First-principles data

We ran r2SCAN on Ag2Ga5Al5 in C2/m and found that its Al 3p electron count per atom (filled states) is 2.0 and its normalized first moment of the occupied Al 3p projected density of states about EF is -4.51 eV.
We ran r2SCAN on PbZr(BO₃)₂ in #167 and found that its Pb 6s electron count per atom (filled states) is 1.9, its occupied Pb 6s band center relative to the valence band maximum is -5.31 eV, its Pb 6p electron count per atom (filled states) is 0.8, its occupied Pb 6p band center relative to the valence band maximum is -3.24 eV, its Zr 4d electron count per atom (filled states) is 1.7 and its occupied Zr 4d band center relative to the valence band maximum is -3.94 eV.
We ran r2SCAN+rVV10 on C15H18ClIN2O2Pt in P-1 and found that its C 2p electron count per atom (filled states) is 2.8, its occupied C 2p band center relative to the valence band maximum is -5.01 eV, its O 2p electron count per atom (filled states) is 4.4, its occupied O 2p band center relative to the valence band maximum is -3.91 eV, its I 5p electron count per atom (filled states) is 5.5 and its occupied I 5p band center relative to the valence band maximum is -0.42 eV.
We ran r2SCAN on CrNi₉Sb₂ in #123 and found that its Cr 3d electron count per atom (filled states) is 5.0, its normalized first moment of the occupied Cr 3d projected density of states about EF is -2.33 eV, its Ni 3d electron count per atom (filled states) is 8.9, its normalized first moment of the occupied Ni 3d projected density of states about EF is -2.02 eV, its Sb 5s electron count per atom (filled states) is 1.6 and its normalized first moment of the occupied Sb 5s projected density of states about EF is -11.05 eV.
We ran r2SCAN+U on Eu₂Mn(BO₃)₂ in #12 and found that its B 2p electron count per atom (filled states) is 1.0, its occupied B 2p band center relative to the valence band maximum is -8.46 eV, its O 2p electron count per atom (filled states) is 4.9 and its occupied O 2p band center relative to the valence band maximum is -6.75 eV.
We ran r2SCAN+rVV10 on C10H12N4O3 in P21 and found that its N 2p electron count per atom (filled states) is 3.4 and its occupied N 2p band center relative to the valence band maximum is -3.98 eV.
When Ir₂HfAl in #139 is calculated with r2SCAN, the Ir 5d electron count per atom (filled states) is 8.0, the normalized first moment of the occupied Ir 5d projected density of states about EF is -3.42 eV, the Hf 5d electron count per atom (filled states) is 3.0, the normalized first moment of the occupied Hf 5d projected density of states about EF is -3.84 eV, the Al 3p electron count per atom (filled states) is 2.3 and the normalized first moment of the occupied Al 3p projected density of states about EF is -4.36 eV.
When Ca₅AsN₅ in #57 is calculated with r2SCAN, the As 4s electron count per atom (filled states) is 1.1, the occupied As 4s band center relative to the valence band maximum is -13.06 eV, the As 4p electron count per atom (filled states) is 1.4, the occupied As 4p band center relative to the valence band maximum is -4.07 eV, the N 2p electron count per atom (filled states) is 4.7 and the occupied N 2p band center relative to the valence band maximum is -1.42 eV.